Computed values

When Sr3Sn2GeTe6 [Pm] (gap: HSE06, wavelength: 589, thickness: 500) is calculated with r2SCAN with independent particles and HSE06's gap, the high-frequency dielectric constant ε∞ in the independent-particle approximation is 12.65.
We ran r2SCAN+rVV10 with independent particles and HSE06's gap on Br7 Cl1 Sn4 [Pm] and found that its high-frequency dielectric constant ε∞ in the independent-particle approximation is 5.57, its νd is 12.7, its variation of the optical absorption onset with polarisation is 0.31 eV, its photovoltaic efficiency limit for an absorber thickness of 500 nm is 1.1 % and its linear absorption coefficient at a wavelength of 589 nm is 0.00 per μm.
When BaTeI [P21/c] is calculated with r2SCAN+rVV10 with independent particles and HSE06's gap, the high-frequency dielectric constant ε∞ in the independent-particle approximation is 8.11, the variation of the optical absorption onset with polarisation is 1.29 eV, the photovoltaic efficiency limit for an absorber thickness of 500 nm is 19.4 % and the linear absorption coefficient at a wavelength of 589 nm is 39.15 per μm.
We ran r2SCAN with independent particles and r2SCAN's gap on ZrCuSiAs-type LaZnAsO and found that its high-frequency dielectric constant ε∞ in the independent-particle approximation is 9.36 and its variation of the optical absorption onset with polarisation is 0.63 eV.
We ran r2SCAN with independent particles and HSE06's gap on SnWO4 [P21/c] and found that its high-frequency dielectric constant ε∞ in the independent-particle approximation is 5.40, its νd is 12.2, its variation of the optical absorption onset with polarisation is 0.17 eV, its photovoltaic efficiency limit for an absorber thickness of 500 nm is 2.7 % and its linear absorption coefficient at a wavelength of 589 nm is 0.00 per μm.
We ran r2SCAN+rVV10 with independent particles and HSE06's gap on Au1 Li3 S2 [Ibam] (gap: HSE06, wavelength: 589, thickness: 500) and found that its high-frequency dielectric constant ε∞ in the independent-particle approximation is 5.39.
When La2 O4 S1 Ti1 [Imm2] is calculated with r2SCAN with independent particles and G0W0's gap, the high-frequency dielectric constant ε∞ in the independent-particle approximation is 4.11.
We ran an independent-particle absorption spectrum (r2SCAN+rVV10, shifted to HSE06's gap) on K2 Te2 Zn1 [Ibam] and found that its high-frequency dielectric constant ε∞ in the independent-particle approximation is 4.81, its νd is 11.2, its variation of the optical absorption onset with polarisation is 0.22 eV and its calculated offset of the absorption edge above Eg is 0.41 eV.
When Cd2 I2 Se1 [R-3m] is calculated with r2SCAN+rVV10 with independent particles and r2SCAN+rVV10's gap, the high-frequency dielectric constant ε∞ in the independent-particle approximation is 6.93 and the variation of the optical absorption onset with polarisation is 0.14 eV.
We ran r2SCAN+rVV10 with independent particles and HSE06's gap on cubic perovskite cesium tin fluoride and found that its high-frequency dielectric constant ε∞ in the independent-particle approximation is 3.56, its variation of the optical absorption onset with polarisation is 0.00 eV, its photovoltaic efficiency limit for an absorber thickness of 500 nm is 18.0 % and its linear absorption coefficient at a wavelength of 589 nm is 0.00 per μm.
When Li1 Mo1 Nb1 O6 [P-42_1m] is calculated with r2SCAN with independent particles and HSE06's gap, the high-frequency dielectric constant ε∞ in the independent-particle approximation is 5.38, the νd is 17.8, the variation of the optical absorption onset with polarisation is 0.01 eV and the linear absorption coefficient at a wavelength of 589 nm is 0.00 per μm.
When Rb2Na2BeP2 [R-3m] (gap: HSE06, wavelength: 589, thickness: 500) is calculated with r2SCAN with independent particles and HSE06's gap, the high-frequency dielectric constant ε∞ in the independent-particle approximation is 4.87.
We ran r2SCAN+rVV10 with independent particles and HSE06's gap on As1 Be1 Na1 [P6_3/mmc] and found that its high-frequency dielectric constant ε∞ in the independent-particle approximation is 7.18, its variation of the optical absorption onset with polarisation is 0.18 eV, its photovoltaic efficiency limit for an absorber thickness of 500 nm is 10.7 % and its linear absorption coefficient at a wavelength of 589 nm is 0.00 per μm.
When Na1 O5 P1 Ti1 [Cc] is calculated with an independent-particle absorption spectrum (r2SCAN+rVV10, shifted to HSE06's gap), the high-frequency dielectric constant ε∞ in the independent-particle approximation is 3.58, the static birefringence Δn (IPA) is 0.246, the long-wavelength refractive index (IPA) is 1.89, the νd is 25.6, the variation of the optical absorption onset with polarisation is 0.06 eV and the calculated offset of the absorption edge above Eg is 0.03 eV.
When K1 Nb1 S3 [Cmc2_1] (gap: HSE06, wavelength: 589, thickness: 500) is calculated with r2SCAN with independent particles and HSE06's gap, the high-frequency dielectric constant ε∞ in the independent-particle approximation is 6.22.
When Br1 F3 Sn2 [P2_13] is calculated with r2SCAN with independent particles and HSE06's gap, the high-frequency dielectric constant ε∞ in the independent-particle approximation is 3.97, the νd is 15.5, the variation of the optical absorption onset with polarisation is 0.00 eV, the photovoltaic efficiency limit for an absorber thickness of 500 nm is 0.0 % and the linear absorption coefficient at a wavelength of 589 nm is 0.00 per μm.